First-principles data

compound  symmetry  system  theory  remark  result
a-InGaZnO4 (cooling rate 270 K/ps)  -  Ga atom (bonded to 5 O; 3.99 Å from the defect) at an O vacancy with one H 2.1 Å away (charge -1; as H on metal; the missing O was bonded to 1 Ga and 3 Zn; the metals nearest to the vacant site are Ga at 1.7 Å, Zn at 1.8 Å, Zn at 2.0 Å, Zn at 2.6 Å and Zn at 2.7 Å)  r²SCAN  not checked against measurements; a learned potential made the glass; it may ionize in a larger cell; metals trap two of the electrons, and in HSE06 such forms are almost never as stable as charge +1; includes a lasting rearrangement of the glass; without the cell's charged background, about 0.2 eV higher per unit of positive charge; with the core hole its sign may differ  initial-state Ga 1s core-level binding energy shift relative to the Ga average in the defect-free film -0.32 eV; defect-induced initial-state shift in the Ga 1s binding energy of the same atom 0.11 eV
ruthenium (Ru)  #194  F-S pair, with F off-centre on a vacant Ru site and S on the Ru site,, cell with 96 lattice sites, actual separation 2.59 Å, nominal site separation 2.71 Å, no bridging host atom, F 3-fold coordinated to Ru  r²SCAN  -  minimum S-Ru distance 2.26 Å; off-center displacement of S 0.52 Å
a-In–Ga–Zn–O with cation ratio In:Ga:Zn = 1:3:2  -  Ga atom (neighbours O at 1.83, 1.86 and 1.96 Å; H at 1.56 Å; nearest metal Ga at 2.90 Å; 1.56 Å from the defect) at an O vacancy holding two H (charge +2; as one H on metal and a hydroxyl; the missing O was bonded to 2 Ga and 2 Zn; nearest metals Zn at 1.5 Å, Ga at 1.9 Å, Zn at 2.2 Å, Ga at 2.3 Å and Ga at 3.3 Å)  HSE06 ΔSCF on r2SCAN geometries  not checked against measurements; a learned potential made the glass; without the cell's charged background, about 0.2 eV higher per unit of positive charge  Ga 2p BE shift vs. mean Ga BE of the defect-free film 0.54 eV
fragmentation of surface-bound Al(CH3)3 into Al(CH3)2 and CH3 adsorbates on Al-terminated Al3Ta(110) after preadsorption of 8.6 × 10¹⁴ Cl atoms/cm²  -  periodic surface cell of 1.4 square nanometres  optB88-vdW//rev-vdW-DF2  the same calculation in rev-vdW-DF2 missed its lab check on clean surfaces' barriers; the layer has a lower arrangement that the search missed; the surface itself rearranges; counts from the reactant's rearranged layer; the top may be too high, as its layer is in a higher form than the reactant's; may include a further rebuilding of the surface; the clean surface was searched harder than the layer; only an estimate, as no saddle converged; it binds differently on the clean surface; the clean surface's value is doubtful  transition-state destabilization relative to the clean surface, both energies referenced to the gas (positive = less stable) 0.97 eV
AlSb (F-43m) at a substitutional O doping level of 5.4×10²⁰ cm⁻³ (Sb-site dopant fraction x = 3.12%)  -  neutral dopant superlattice, lattice fixed at the undoped r2SCAN+rVV10 value, 3m site, without SOC  LAK on r2SCAN geometries  not checked against measurements  atom-projected weight of O at the conduction band edge EC 0.3 %; exchange splitting of the conduction band minimum (minority minus majority spin) 0.020 eV
chlorinated rutile TiO2(110), with 2.6 terminal Cl and 2.6 bridging Cl per nm²  -  surface Ti atom (bonded to 5 O, and to Br of the adsorbate; 2.4 Å below the adsorbate-free surface's top heavy atom) beside reacted HBr (split into Br (on Ti) and H (on O)), adsorbed at an areal density of 0.87/nm²  r2SCAN ΔSCF on r2SCAN+rVV10 geometries  its lab check passed, but had no case like this; its calibration, in a metal, may not carry over; other products may be lower; less sure, as electrons probably drifted into a level that the hole pulls down; less sure for a transition metal in a compound  EB(Ti 2p3/2) (adsorbate-free surface E_vac = 0, calibrated to one experimental line) 464.21 eV
gas-phase dissociative ionization e⁻ + ZnH(NHtBu) → Zn(NHtBu) + H⁺ + 2 e⁻  -  -  CCSD(T)//ωB97X-D3(BJ)  not checked against measurements  thermochemical reaction threshold ΔE(0 K) 17.11 eV
the aqueous cleavage of the Si-O bond of Si(OH)F2-OSiH3 (a cluster model of SiO2) by H3PO4  -  no further explicit waters, etchant at 1 mol/L, associative path  ωB97M-V/SMD//B3LYP-D4  this method missed its lab check  free energy of the product complex with respect to the isolated reactants at 25 °C 37.6 kJ/mol
pristine Ta(110)  -  Br atom (bonded to 4 Ta of the surface) of reacted HBr (split into Br (on Ta) and H (on Ta)), adsorbed at an areal density of 0.81/nm²  r2SCAN ΔSCF on r2SCAN+rVV10 geometries  other products may be lower  binding energy of the Br 3d5/2 photoemission line (zero at the Fermi level, calibrated using one measured line) 70.11 eV
In3AlAs4  #215  point defect Rh_In, alloy with an ordered atomic arrangement  DD-RSH-CAM  -  shortest Rh–As bond length, q = +2 2.37 Å; Rh displacement from the ideal lattice site, charge state +2 0.02 Å; shortest Rh–As bond length, q = +1 2.39 Å; Rh displacement from the ideal lattice site, charge state +1 0.04 Å; shortest Rh–As bond length, q = 0 2.43 Å; Rh displacement from the ideal lattice site, charge state 0 0.01 Å
SiH3N(CH3)2 adsorbed on Si-terminated PtSi(011) (axes b < a < c) precovered with 3.8 PF3 per nm²  -  periodic surface cell of 1.58 square nanometres  optB88-vdW//rev-vdW-DF2  the same calculation in rev-vdW-DF2 missed its lab check on clean surfaces; the layer rearranges into a lower form than its reference  adsorption energy (negative values indicate binding) -1.49 eV; weakening of adsorption relative to the clean surface (positive if weaker) -0.06 eV
wurtzite AlN  P63mc  C on N's site, charge +5, C relaxed off the site, like an interstitial beside a vacancy  r²SCAN  -  C–Al distance (3rd to 4th nearest Al among the neighbors of C and of its initial site) 3.12 Å; longitudinal spring constant between carbon and its 3rd through 4th nearest aluminum atoms among the neighbors of its relaxed and initial positions -0.4 eV/Å²; distance r(C–Al) to the 5th nearest Al (counting atoms neighbouring C or its site before relaxation) 4.32 Å; stretching constant k(C–Al) for the 5th nearest Al among atoms neighboring C or its starting site 0.0 eV/Å²